Calculated properties

r2SCAN run on orthorhombic LuRe2CP [Cmcm, No. 63] finished: net spin moment = 0.0 Bohr magnetons per atom
r2SCAN+rVV10 run on rhombohedral Zr6SiI12 [R-3, No. 148] finished: net spin moment = 0.0 Bohr magnetons per atom
r2SCAN+rVV10 run on tetragonal potassium hexachloroniobate(IV) [P4/mnc, No. 128] (remark: the magnetic order is undecided) finished: net spin moment = 0.1 Bohr magnetons per atom
r2SCAN run on orthorhombic Mg5Tl2 [Ibam, No. 72] finished: net spin moment = 0.0 Bohr magnetons per atom
r2SCAN+rVV10 run on orthorhombic PbLu2Se4 [Cmmm, No. 65] finished: net spin moment = 0.0 Bohr magnetons per atom
r2SCAN+U run on triclinic Co2O(PO4) [P-1, No. 2] finished: net spin moment = 0.0 Bohr magnetons per atom
r2SCAN+rVV10 run on rhombohedral cesium tribromogermanate finished: net spin moment = 0.0 Bohr magnetons per atom
r2SCAN run on tetragonal AgErS2 [I4_1md, No. 109] (remark: 4f moments left out) finished: net spin moment = 0.0 Bohr magnetons per atom
r2SCAN+U run on orthorhombic cobalt(IV) oxide [Pnnm, No. 58] finished: net spin moment = 0.3 Bohr magnetons per atom
r2SCAN+rVV10 run on RhSbSe [P213] finished: net spin moment = 0.0 Bohr magnetons per atom
r2SCAN+rVV10 run on SiP2 [P2] finished: net spin moment = 0.0 Bohr magnetons per atom
r2SCAN+U run on tetragonal manganous oxide [I4cm, No. 108] finished: net spin moment = 0.0 Bohr magnetons per atom
PBE0 run on tetragonal Cs2PbZnF6 [P4mm, No. 99] finished: net spin moment = 0.0 Bohr magnetons per atom
r2SCAN run on cubic LuPtSn [F-43m, No. 216] finished: net spin moment = 0.0 Bohr magnetons per atom
r2SCAN+rVV10 run on rhombohedral LuCr3Se6 [R-3, No. 148] finished: net spin moment = 0.9 Bohr magnetons per atom
r2SCAN+rVV10 run on elpasolite cesium sodium lanthanum chloride finished: net spin moment = 0.0 Bohr magnetons per atom
r2SCAN run on Ca(ClO4)2 [P-1] finished: net spin moment = 0.0 Bohr magnetons per atom
r2SCAN run on tetragonal AgCuB2S4 [I-4, No. 82] finished: net spin moment = 0.0 Bohr magnetons per atom
r2SCAN run on hexagonal Li2Sm [P6_3/mmc, No. 194] (remark: 4f moments left out) finished: net spin moment = 0.0 Bohr magnetons per atom
r2SCAN run on monoclinic ScTi3N5 [Cm, No. 8] finished: net spin moment = 0.0 Bohr magnetons per atom
r2SCAN+U run on monoclinic MnAlCl5 [C2/c, No. 15] finished: net spin moment = 0.0 Bohr magnetons per atom
r2SCAN+U run on CaNi4O8 [R-3m] finished: net spin moment = 0.0 Bohr magnetons per atom
PBE run on cubic wolfram [Pm-3n, No. 223] finished: net spin moment = 0.0 Bohr magnetons per atom
PBE run on orthorhombic Rb2PdTe2 [Immm, No. 71] finished: net spin moment = 0.0 Bohr magnetons per atom